Calculated properties

Compound & Symmetry & Theory & V/N [A^3/atom] \\
\hline
SnGe2O6 & C2, monoclinic & PBEsol & 14.7 \\